{"compound": "O vacancy with added F near the Al2O3/In0.5Ga0.5As(110) interface", "system": "0.3 Å into the amorphous Al2O3 from interface 1, the upper (110) face of In0.5Ga0.5As against Al2O3", "method": "HSE06", "remark": "one site in one model; one charge is only metastable; the glass itself may hold the carrier; this method missed its lab check", "energy of the +1/0 transition level relative to the valence-band edge of In0.5Ga0.5As [eV]": 1.02, "energy of the +1/-1 transition level relative to the valence-band edge of In0.5Ga0.5As [eV]": 1.00, "energy of the 0/-1 transition level relative to the valence-band edge of In0.5Ga0.5As [eV]": 0.98}
{"compound": "In vacancy near the interface of pseudomorphic In0.5Ga0.5As on InP(001)", "system": "0.8 Å into the InP from interface 1, at a site bonded to 2 As + 2 P", "method": "HSE06", "remark": "one site in one model; one charge is only metastable; the defect moves or rebonds away from this site; not converged with the cell's size; this method missed its lab check", "energy of the +3/+1 transition level relative to the valence-band edge of In0.5Ga0.5As [eV]": -0.07, "depth of the (+3/+1) level below the In0.5Ga0.5As conduction band minimum [eV]": 0.58, "energy of the +3/+1 transition level relative to the valence-band edge of InP [eV]": 0.39, "depth of the (+3/+1) level below the InP conduction band minimum [eV]": 0.93, "energy of the +2/+1 transition level relative to the valence-band edge of In0.5Ga0.5As [eV]": -0.35, "depth of the (+2/+1) level below the In0.5Ga0.5As conduction band minimum [eV]": 0.87}